Calculated properties

Calculations on nitrogen trapped by the molybdenum vacancy in cubic trimolybdenum silicide (Mo3Si) [Pm-3n] (nitrogen with 1 Si and 3 Mo in its coordination shell) with PBEsol on rescaled r2SCAN geometries (remark: not checked against measurements) yield a binding energy of interstitial N to the vacancy (positive if they attract, without zero-point energy) of 1.81 eV and a binding energy of interstitial N to the vacancy (positive if they attract, with zero-point energy from r2SCAN) of 1.84 eV.